NbSe2H in R3m was studied in LDA, where its formation energy per atom equals -0.88 eV atom⁻¹.